{"compound": "monoclinic Cd9ZnHg2S12", "space_group": "Cm", "method": "r2SCAN+D4", "remark": "doubtful: it includes the strain energy of another functional's geometry", "alloy formation enthalpy from the Cm parent compounds Cd3ZnS4 and Cd3HgS4 [meV per atom]": -3.133}